Calculated properties

Crystal  Space group  Method  ΔH$_{f}$ [eV atom⁻¹]
In5 S6 Tl1  P2$_{1}$/m, monoclinic  r2SCAN+rVV10  -0.71